[rev-vdW-DF2] IrCl3 on CH3-precovered Ir(111) (7.8 CH3/nm²), 1.03 nm² of surface per periodic cell: shortest bond between an Ir atom of the adsorbate and an Ir atom of the surface = 2.57 Å, shortest Cl-Ir distance (adsorbate Cl, surface Ir) = 2.34 Å, maximum Ir-Cl bond length within the adsorbate = 2.32 Å